{"formula": "Si(100)-(2×1), with one H on each dimer atom", "case": "band of the umbrella of CH3 bonded to C (one mode per cell) at the reacting site after the step Si-H* + Si(nPr)Cl3 → Si-Si(nPr)Cl2* + HCl, 1.2 nm² cell", "xc": "rev-vdW-DF2", "remark": "the product may have lower forms", "harmonic wavenumber [1/cm]": 1358}
{"formula": "methylated amorphous SiO2 with 2.8 × 10¹⁴ Si-CH3/cm² and 1.4 × 10¹⁴ OH/cm² (SiOCH model)", "case": "reaction O-H* + SiPh(OMe)3 → O-SiPh(OMe)2* + MeOH (SiPh(OMe)3 = trimethoxy(phenyl)silane), 1.45 nm² periodic slab, gas held at 10 Pa", "xc": "transition-state theory on HSE06-D3(BJ)//r2SCAN+rVV10", "remark": "r2SCAN+rVV10 missed its lab check on sticking probabilities; one patch of a glass that a learned potential made; the slab may have a lower form", "activation energy of the reaction from the adsorbed state, from the local Arrhenius slope at 250 °C [eV]": 1.39, "log10[k(250 °C)/s⁻¹] for the adsorbed precursor state reacting": -2.1, "log10 of the reverse rate constant in s⁻¹ at 250 °C": -2.1, "log10 of the reaction probability at 250 °C": -10.4}
{"formula": "CoSi2", "sg": "Fm-3m", "case": "0.2 at.% excess Co", "xc": "RPBE + transition-state theory with r2SCAN vibrations", "remark": "the same calculation in r2SCAN missed its lab check on diffusion in compounds; a lower path may exist", "local Arrhenius slope at 300 °C, as an activation energy, of the net-transport (not tracer) diffusivity of Co [eV]": 2.32}
{"formula": "amorphous oxide with a metal composition of In:Ga:Zn = 1:1:4", "case": "Zn atom (bonded to 3 O; to 4 O without the defect; 2.36 Å from the defect) at an O vacancy holding one H (charge +1; as H on metal; the missing O was bonded to 4 Zn; nearest metals Zn at 1.9 Å, Zn at 2.1 Å, Zn at 2.4 Å, Zn at 2.8 Å and Zn at 2.9 Å)", "xc": "DFT (r2SCAN)", "remark": "such values missed their lab check; a learned potential made the glass", "⁶⁷Zn NQCC (C_Q) [MHz]": 42.3, "EFG tensor asymmetry": 0.36}
{"formula": "hydroxyl-covered monoclinic HfO2(-111) with OH densities of 2.3 nm⁻² (terminal) and 2.3 nm⁻² (bridging)", "case": "surface Hf atom (bonded to 6 O, and to S of the adsorbate; 2.0 Å below the adsorbate-free surface's top heavy atom; one of 2 alike) beside the adsorbed product of the step OH* + EtSH → SEt* + H2O, surface coverage 0.76 nm⁻²", "xc": "r2SCAN+rVV10", "remark": "the product may have lower forms", "minimum Hf–O bond length [Å]": 2.06, "d_max(Hf–O) [Å]": 2.21, "Hf(surface)-S(adsorbate) bond distance [Å]": 2.64}
{"formula": "alpha-tin monoxide", "sg": "P4/nmm", "case": "tungsten interstitial", "xc": "r2SCAN+rVV10", "minimum W–O interatomic distance in charge state +1 [Å]": 1.96, "minimum W–O interatomic distance in charge state 0 [Å]": 1.98}
{"formula": "pristine AlN (10-10) facet", "case": "S atom (in SH; bonded to H, and to Al of the surface) of reacted H2S (split into SH (on Al) and H (on N)), surface coverage 1.08 nm⁻²", "xc": "HSE06 ΔSCF on r2SCAN+rVV10 geometries", "remark": "its lab check passed, but had no case like this; other products may be lower", "S 2p3/2 binding energy (referenced to the vacuum level of the adsorbate-free surface, calibrated to one measured line) [eV]": 166.66}
{"formula": "CCCCC* → CCC* + C2* step on the Si-terminated IrSi(011) surface, indexed with b < a < c", "xc": "r2SCAN+rVV10//rev-vdW-DF2", "remark": "the same calculation in rev-vdW-DF2 missed its lab check", "activation energy (Ea) relative to the adsorbed reactant state [eV]": 1.54}
{"formula": "amorphous ZnSnO3 with one added Li atom", "case": "charge state q = +1, arithmetic mean over cells", "xc": "HSE06 on r2SCAN geometries", "remark": "not checked against measurements; a learned potential made the glass", "energy barrier to migrate 10 Å from the most stable site [eV]": 1.58}
{"formula": "amorphous oxide with a metal composition of In:Ga:Zn = 10:1:1", "case": "O atom (bonded to 3 In and 1 Ga; 3.83 Å from the defect) at interstitial H (charge -1; as H on metal; nearest metals In at 1.8 Å, In at 2.0 Å, Ga at 3.2 Å, In at 3.3 Å and Zn at 3.5 Å)", "xc": "HSE06 on r2SCAN geometries", "remark": "such values missed their lab check; a learned potential made the glass; usually not the lowest form at this charge", "nuclear quadrupole coupling constant C_Q of ¹⁷O [MHz]": 1.48}
{"formula": "gallium nitride", "sg": "P6_3mc", "case": "ordered alloy with Sc on 1 of 4 Ga sites, wurtzite-type, uncharged Ga3ScN4 cell in space group P3m1 with full (0001) monolayers of Sc, [0001] tensile loading with all other stresses relaxed to zero", "xc": "DFT (r2SCAN)", "volumetric strain at a tensile strain of 15% [%]": 10.7, "volumetric strain at a tensile strain of 16.2% [%]": 11.9, "volumetric strain at a tensile strain of 17.5% [%]": 13.2}
{"formula": "reaction intermediate for Sc–N bond cleavage by F⁻ in Sc(OH)2(H2O)-NHSc(OH)2(H2O) (ScN cluster model) in aqueous solution", "case": "3 further explicit waters, etchant at 1 mol/L, a path on which the metal first binds the new group; at this point: with the bond whole and a new group other than water on the metal", "xc": "B3LYP-D4/C-PCM", "r(Sc–N_leaving) [Å]": 2.278, "new Sc–F bond length [Å]": 1.992, "angle between the newly bound group and the leaving group at the reaction center [degrees]": 171}
{"formula": "gas-phase reaction CoHBr → Co + HBr", "xc": "transition-state theory on ωB97M-V//PBE0-D3(BJ)", "remark": "not checked against measurements", "log10(k∞/s⁻¹) at 200 °C": -12.5, "log10(k∞/s⁻¹) at 300 °C": -8.0, "log10(k∞/s⁻¹) at 400 °C": -4.9}
{"formula": "clean (110) surface of tungsten", "case": "reaction OctSH → C8H17S* + H* (OctSH = 1-octanethiol), 1.48 nm² periodic slab, gas held at 10 Pa", "xc": "transition-state theory on r2SCAN+rVV10", "remark": "this method missed its lab check on sticking probabilities; crowded by its periodic images; with estimated vibrations", "log10(A / s⁻¹) for the reaction from the adsorbed state at 250 °C": 12.8, "log10[k(250 °C)/s⁻¹] for the adsorbed precursor state reacting": 9.4}
{"formula": "CHC(C)C adsorbed on Ni(111)", "xc": "rev-vdW-DF2", "remark": "this method missed its lab check", "formation energy with CH4(g) and H2(g) as reference states [eV]": 6.73}
{"formula": "cubic Al1 Ir1", "sg": "Pm-3m", "case": "free-standing 1.06 nm thick (110) film, 5 atomic layers thick, top surface covered by an ordered nitrogen overlayer at 7.9 atoms nm⁻², T = 300 K, current ∥ [001]", "xc": "PBEsol on rescaled r2SCAN geometries", "remark": "not checked against measurements", "G_ball/W (ΔEF = -0.2 eV) [G₀/nm]": 11.1, "G_ball/W (ΔEF = -0.1 eV) [G₀/nm]": 10.4, "G_ball/W (ΔEF = +0.1 eV) [G₀/nm]": 8.62, "G_ball/W (ΔEF = +0.2 eV) [G₀/nm]": 8.54}
{"formula": "α-alumina", "sg": "R-3c", "case": "complex of substitutional chlorine on the oxygen site and an oxygen-site vacancy, charge 0, spin 1/2, about C1 symmetry, nucleus: Cl with 4 Al at 2.17 to 2.33 Å, part of the defect, 2.27 Å from the atom with the most spin", "xc": "DD-PBE0 on HSE06 geometries", "remark": "the isotropic part lacks core polarization", "³⁵Cl isotropic hyperfine coupling constant [MHz]": 15.8, "b(³⁵Cl) (with A∥ = a + 2b) [MHz]": 0.97}
{"formula": "w-CoO(0001) with a bridging OH density of 5.7 × 10¹⁴ cm⁻² (Co native oxide model)", "case": "reaction MoCl5 → MoCl4* + Cl* at a full inhibitor layer of acetic acid (bound by AcOH + OH* → C2H3O2* + H2O; 5.7 per nm²), 1.40 nm² periodic slab, gas held at 10 Pa", "xc": "transition-state theory on r2SCAN+rVV10", "remark": "not checked against measurements; a higher saddle may lie on the way; a surface atom is drawn up, over an unknown barrier; from a constrained structure, not a true saddle; its electronic state is in doubt; the adsorbed precursor is ionized, so this holds only at about one per cell; the constraint may raise the top; with estimated vibrations", "log10 of the site-normalized net reaction rate in s⁻¹ at 250 °C, with competing channels neglected": -15.7, "log10 of the site-normalized net reaction rate in s⁻¹ at 400 °C, with competing channels neglected": -12.3, "log10 of the site-normalized net reaction rate in s⁻¹ at 550 °C, with competing channels neglected": -10.2}
{"formula": "elementary step CH2CCCCH2* → CH2CC* + CH2C* on the Ru/Si-terminated (110) surface of RuSi in the CsCl structure type", "xc": "rev-vdW-DF2", "remark": "this method missed its lab check", "activation energy (Ea) relative to the adsorbed reactant state [eV]": 0.80, "ETS − E(gas-phase reactant) [eV]": -1.70}
{"formula": "Ti in place of one Si atom in the top plane of the Si-terminated NiSi2(111) surface", "case": "Ti relaxes off the site", "xc": "rev-vdW-DF2", "z(Ti) − z(top atoms of clean surface) [Å]": -2.15, "deviation of the titanium atom from the regular lattice position [Å]": 2.15, "shortest Ti–Si distance [Å]": 2.48, "shortest Ti–Ni distance [Å]": 2.70, "atoms-in-molecules (AIM) charge of titanium [e]": 1.09, "maximum atomic displacement d_max in the host [Å]": 0.27}
{"formula": "B at the Σ9 (221)[1-10] symmetric tilt grain boundary in bcc Mo", "case": "one solute atom per 0.89 nm²", "xc": "RPBE", "remark": "only its sign in r2SCAN was checked against measurements", "Rice-Wang strengthening energy per solute atom (positive = strengthening, negative = embrittling), solute left at its as-cleaved site [eV]": 0.70}
{"formula": "an O vacancy in amorphous In-Ga-Zn oxide (In:Ga:Zn = 1:4:1)", "case": "174-atom sample no. 5, Fermi level at the conduction band minimum, against ½O2", "xc": "DFT (r2SCAN)", "remark": "a learned potential made the glass; not checked against measurements", "E_f + Em (lowest formation energy, long-range migration barrier), q = +2 [eV]": 3.72}
{"formula": "gas-phase dissociation Hf(NHMe)(OMe)3⁻ → Hf(OMe)3 + NHMe⁻", "xc": "ωB97M-V//ωB97X-D3(BJ)", "remark": "not checked against measurements; the ion is at best metastable", "dissociation energy at 0 K [eV]": 3.14}
{"formula": "GaHCl2⁻(g) → GaHCl(g) + Cl⁻(g)", "xc": "ωB97M-V//ωB97X-D3(BJ)", "remark": "not checked against measurements", "dissociation energy at 0 K [eV]": 2.01}